Q: What does r2SCAN+rVV10 give for the reaction [C5H14NSi]* + HfCp(OMe)3 → OMe* + [C5H14NSi]Hf(C5H5)(OMe)2* (HfCp(OMe)3 = (cyclopentadienyl)trimethoxohafnium) at a full inhibitor layer of (dimethylamino)trimethylsilane (bound by SiMe3(NMe2) → SiC5H14N* + ½ H2; 1.9 per nm²) on bare Ru(0001) slab (surface cell area 1.57 nm²) (remark: not checked against measurements)?
A: The ΔE<sub>rxn</sub> (separated reactants → adsorbed products) is 0.65 eV.

Q: What does r2SCAN-D4/SMD//B3LYP-D4 with no outer waters give for the aqueous conversion of [MoF4(OH)2]²⁻ (octahedral, triplet) to [MoOF4(H2O)]²⁻ (octahedral, singlet) (balancing H2O in the liquid state) (remark: not checked against measurements)?
A: The standard free energy change ΔG° at 25 °C is 104.1 kJ mol⁻¹.

Task: estimate the LAK on r2SCAN geometries result for an H atom (neighbours In at 1.81 Å (which has 3 O), Zn at 1.82 Å (3 O); nearest O at 2.92 and 2.96 Å) at an O vacancy holding one H (charge +1; as H on metal; the missing O was bonded to 1 In, 1 Ga and 2 Zn; nearest metals In at 2.0 Å, Zn at 2.3 Å, Zn at 2.4 Å, Ga at 2.7 Å and Zn at 3.5 Å) in amorphous In-Ga-Zn oxide (In:Ga:Zn = 1:1:2) (remark: such values missed their lab check, which had only other elements; a learned potential made the glass; includes a lasting rearrangement of the glass).
Answer: quadrupolar coupling C_Q(²H) 0.052 MHz and asymmetry η<sub>Q</sub> of the quadrupole coupling tensor 0.50

Task: estimate the ωB97M-V//r2SCAN+rVV10 result for Mn2(CO)10 adsorbed on hydroxylated α-Al2O3(0001), with 15.3 bridging OH per nm² (coverage 0.73 per nm², intact) (remark: not checked against measurements).
Answer: binding energy to the surface (negative if bound) -0.67 eV

Q: What does ωB97X-D3(BJ) give for gaseous ZnCl(Me-amd)⁻ (doublet, anion of: chloro(N,N'-dimethylacetamidinato)zinc)?
A: The zero-point energy E<sub>ZP</sub> is 3.562 eV.

Task: estimate the PBEsol on HSE06 geometries result for Ti<sub>Si</sub>-V<sub>Si</sub> in 4H-silicon carbide (4H polytype, charge -3, spin 1/2, on the hexagonal site of Si and the quasi-cubic site of Si, about C1 symmetry, nucleus: Si with 4 C at 1.83 to 1.91 Å, 1.83 Å from the atom with the most spin, the lower in isotropic coupling's size of 2 such) (remark: the isotropic part lacks core polarization).
Answer: A<sub>iso</sub>(²⁹Si) 20.6 MHz and ²⁹Si dipolar hyperfine coupling T (A∥ = a<sub>iso</sub> + 2T) 0.56 MHz

Task: estimate the PBE0-D3(BJ)//ωB97X-D3(BJ) result for the gas-phase ion-pair formation e⁻ + NiCl2(thf) → NiCl2⁻ + THF⁺ + e⁻ (thf: tetrahydrofuran) (remark: not checked against measurements).
Answer: thermochemical threshold at 0 K 7.23 eV

Task: estimate the LAK + Boltzmann transport with a constant mean free path result for AuGa (Pnma) (r2SCAN structure, axes b < a < c) (remark: the same calculation in r2SCAN missed its lab check; so anisotropic that a polycrystal's value can lie far from the mean).
Answer: apparent carrier concentration from the magnitude of the mean Hall coefficient at 295 K 31.4 ×10²² cm⁻³ and Hall mobility per nanometre of carrier mean free path (T = 295 K) 0.150 cm² V⁻¹ s⁻¹

Task: estimate the RPBE result for C interstitial migration in fcc iridium (path: the lowest for long-range travel) (remark: the same calculation in PBEsol missed its lab check).
Answer: migration volume (positive if pressure raises the barrier) 2.9 Å^3, biaxial strain sensitivity of the activation energy for migration, (111) plane, tension positive, signed minimum over orientations -276 meV/%, biaxial strain sensitivity of the activation energy for migration, (111) plane, tension positive, signed maximum over orientations -27 meV/% and change in migration barrier per unit tensile strain, uniaxial stress along [100] -26 meV/%

Task: estimate the PBE0-D3(BJ)/SMD//B3LYP-D4 result for the aqueous-phase reaction Ge(GeH<sub>3</sub>)(SiH<sub>3</sub>)(OH)-GeH<sub>3</sub> + H2O (Ge–Ge cleavage, SiGe cluster model) (in pure water, 3 extra waters treated explicitly, direct reaction without adduct formation, not the most favorable pathway found) (remark: this method missed its lab check; rough, as a constrained structure stands in for a saddle; ωB97M-V's barriers for Ge and SiGe are far above those from measured etch rates).
Answer: Gibbs free energy barrier at 25 °C (largest rise from the reactants or any preceding minimum) 148.0 kJ mol⁻¹

Q: What does r2SCAN give for an O vacancy near the interface of amorphous Al<sub>2</sub>O<sub>3</sub> on the (001) surface of bixbyite In<sub>2</sub>O<sub>3</sub> (2.4 Å into the bixbyite In2O3 from interface 1, total charge 0, reaction: the O vacancy + H2 → 2 H on its cations) (remark: one path at one site in one model; the products have a lower arrangement; only H's modes are counted; not checked against measurements)?
A: The zero-point energy contribution to the forward reaction barrier for hydrogen (¹H) is -0.170 eV, the zero-point correction to the forward migration or reaction barrier for ²H is -0.120 eV, the ZPE correction to the reverse activation energy (H) is -0.085 eV, the zero-point contribution to the barrier of the back reaction with deuterium is -0.060 eV, the zero-point energy correction to the reaction energy, with hydrogen is -0.084 eV and the zero-point energy correction to the reaction energy, with deuterium is -0.060 eV.

Task: estimate the r2SCAN result for an extra Sr atom in amorphous fluorosilicate glass (SiOF) with 7% F (averaged over the lowest-energy site in each cell) (remark: not checked against measurements; the glass is a bond-switching model).
Answer: (0/+2) charge transition level above the VBM 4.18 eV

Task: estimate the optB88-vdW//rev-vdW-DF2 result for the reaction cyclo[CH2CH2CH2CH2CH2CH]* → cyclo[CH2CH2CH2CH2CHCH]* + H* on Cu(111) (remark: the same calculation in rev-vdW-DF2 missed its lab check).
Answer: E<sub>a</sub> from the adsorbed reactant 0.91 eV

Task: estimate the r2SCAN result for an O atom (bonded to 2 Ga and 2 Zn; to 2 Ga and 1 Zn without the defect; 2.88 Å from the defect) at an O vacancy (charge 0; the missing O was bonded to 1 In, 1 Ga and 1 Zn; nearest metals In at 1.4 Å, Ga at 1.4 Å, Zn at 2.6 Å, Zn at 3.4 Å and Zn at 3.5 Å) in amorphous InGaZnO4 of low density (5.24 g/cm³) (remark: not checked against measurements; a learned potential made the glass; with the core hole its sign may differ).
Answer: initial-state O 1s binding energy relative to the average for oxygen in the defect-free film 0.74 eV and initial-state ΔBE(O 1s) vs. the same atom without the defect 0.32 eV

Task: estimate the B2GP-PLYP-D3(BJ)//ωB97X-D3(BJ) result for the gas-phase dissociative ionization e⁻ + InHI → InI + H⁺ + 2 e⁻ (remark: not checked against measurements).
Answer: thermochemical threshold at 0 K 14.28 eV

Task: estimate the r2SCAN result for the rutile SnO<sub>2</sub> (301)[010] symmetric tilt grain boundary.
Answer: shortest O–O interatomic distance 2.61 Å, minimum O-Sn distance 2.03 Å and shortest Sn–Sn interatomic distance 3.12 Å

Q: What does rev-vdW-DF2 on r2SCAN+rVV10 geometries give for the reaction Zr-O + H2O → Zr-OH + H-O of one molecule with one Zr-O bond in glassy Zr<sub>2</sub>Al<sub>2</sub>O<sub>7</sub> (at a typical 2.06 Å bond making Zr–O–Zr angles of 111° and 121°, target Zr bonded to 8 O, leaving O to 3 Zr) (remark: barely checked against measurements; a learned potential made the glass; other bonds change too; probably about 0.2 eV too low, to judge by coupled cluster on molecules; the search is unsure in glasses with a metal; the highest of 2 saddles; includes the molecule's move from another atom, where it may react more easily; the attacked bond doesn't fully break; a higher saddle may lie on the way)?
A: The E<sub>act</sub> with respect to the molecule's most favorable state next to the bond is 1.20 eV.

Task: estimate the r2SCAN+rVV10//rev-vdW-DF2 result for Cl transfer from TiCpCl3* to AlH<sub>3</sub>* to form TiCpCl2* and AlH<sub>3</sub>Cl* on Al-terminated Al<sub>3</sub>Ti(110) (remark: the same calculation in rev-vdW-DF2 missed its lab check; may include the slab's own magnetism; only an estimate, as no saddle converged).
Answer: activation barrier from reactants adsorbed at infinite separation 0.58 eV

Task: estimate the harmonic transition-state theory on r2SCAN+rVV10//rev-vdW-DF2 result for Mo(N(CH<sub>3</sub>)<sub>2</sub>)4(ad) → Mo(N(CH<sub>3</sub>)<sub>2</sub>)3(ad) + N(CH<sub>3</sub>)<sub>2</sub>(ad) on Mo<sub>3</sub>Si(110) (Si-terminated) (remark: the same calculation in rev-vdW-DF2 missed its lab check on barriers; an adsorbed state has a lower form, perhaps behind a barrier; no saddle was found on the path).
Answer: log10 of the forward rate constant in s⁻¹ at 200 °C 10.8, log10 of the forward rate constant in s⁻¹ at 300 °C 11.2 and log10 of the forward rate constant in s⁻¹ at 400 °C 11.6

Q: What does r2SCAN+rVV10 give for the band of the symmetric N-H stretch of weakly hydrogen-bonded NH2 bonded to Si (one mode per cell) at the reacting site after the step N-MoCl4* + NH3 → N-MoCl3(NH2)* + HCl (earlier: MoCl5 binds at N-H and loses Cl as HCl; one surface proton had also moved) on (0001) face of beta-Si<sub>3</sub>N<sub>4</sub> carrying 6.0 NH<sub>2</sub> sites and 6.0 NH sites per nm² (1.5 nm² surface cell) (remark: the product may have lower forms)?
A: The ⟨d⟩ of the stretching bonds is 1.014 Å, the Cartesian interatomic force constant along the bond is 41.1 eV/Å² and the HB length (H...N) is 2.22 Å.

Task: estimate the HSE06 result for the point defect Ni<sub>B</sub> in c-boron arsenide (remark: this method missed its lab check on levels).
Answer: ZPL (e⁻ capture at q = 0) 1.21 eV, E<sub>rel</sub> (e⁻ capture at q = 0) 0.16 eV, mean energy of the phonons coupled to electron capture by a center of charge 0 67 meV, lower bound to the Huang-Rhys S factor for electron capture at a centre in charge state 0 2.4, classical energy barrier to non-radiative electron capture by the defect in charge state 0 1.74 eV and PL peak position for radiative electron capture by the 0 charge state 1.05 eV

Task: estimate the PBE0-D3(BJ)//ωB97X-D3(BJ) result for the gas-phase reaction e + WCl<sub>4</sub>(NH<sub>2</sub>) → NH<sub>2</sub>⁺ + WCl<sub>4</sub> + 2e (remark: not checked against measurements).
Answer: thermochemical threshold at 0 K 14.18 eV

Task: estimate the r2SCAN result for a Zn atom (bonded to 4 O; 3.79 Å from the defect) at interstitial H (charge -1; as H on metal; nearest metals Ga at 1.7 Å, Zn at 2.0 Å, Zn at 2.4 Å, Zn at 2.8 Å and Zn at 3.2 Å) in amorphous 2:1:3 indium-gallium-zinc oxide (remark: not checked against measurements; a learned potential made the glass; usually not the lowest form at this charge; without the cell's charged background, about 0.2 eV higher per unit of positive charge; with the core hole its sign may differ).
Answer: initial-state Zn 1s binding energy relative to the average for zinc in the defect-free film -0.12 eV and initial-state ΔBE(Zn 1s) vs. the same atom without the defect -0.02 eV

Q: What does ωB97X-D3(BJ) give for gaseous BiBr3 (name: bismuth tribromide)?
A: The distance from the bismuth centre to a ligand bromine atom is 2.549 Å and the Br–Bi–Br valence angle is 98 deg.